Computed values

Sr2Pd3CuSi4 in P-4m2, tetragonal by r2SCAN → L* (CIELAB colour) 84, CIELAB a* -1, CIELAB b* 15, CIELAB chroma C* 15